Computed values

r2SCAN+rVV10 predicts that Cs3Pu3S8Sb [R-3m, rhombohedral] has a mean Bader charge (Cs) of 0.81 e, a mean Bader charge (Pu) of 1.89 e, a mean Bader charge (Sb) of 1.30 e and a mean Bader charge (S) of -1.17 e.
r²SCAN predicts that Pt2MnIn [I4/mmm] has a mean Bader charge (Pt) of -0.89 e, a mean Bader charge (Mn) of 0.95 e and a mean Bader charge (In) of 0.83 e.
r²SCAN gives ScMgPtZn [F-43m] a mean Bader charge (Sc) of 1.58 e, a mean Bader charge (Mg) of 1.59 e, a mean Bader charge (Pt) of -2.41 e and a mean Bader charge (Zn) of -0.75 e.
r²SCAN gives Al2Pd8Sc [Immm, orthorhombic] a mean Bader charge (Sc) of 1.65 e, a mean Bader charge (Pd) of -0.68 e and a mean Bader charge (Al) of 1.89 e.
r2SCAN+rVV10 gives Ge2S4Si [P2_1/c, monoclinic] a mean Bader charge (Ge) of 0.93 e, a mean Bader charge (Si) of 2.70 e and a mean Bader charge (S) of -1.14 e.
r²SCAN gives Fe4PdRh3 [P4/mmm, tetragonal] a mean Bader charge (Fe) of 0.67 e, a mean Bader charge (Rh) of -0.67 e and a mean Bader charge (Pd) of -0.65 e.
r²SCAN predicts that B4Co3Fe [Pm, monoclinic] has a mean Bader charge (Fe) of 0.52 e, a mean Bader charge (Co) of 0.24 e and a mean Bader charge (B) of -0.31 e.
r²SCAN predicts that BiDy3Li4S8 [R-3m, rhombohedral] has a mean Bader charge (Li) of 0.91 e, a mean Bader charge (Dy) of 1.95 e, a mean Bader charge (Bi) of 1.39 e and a mean Bader charge (S) of -1.36 e.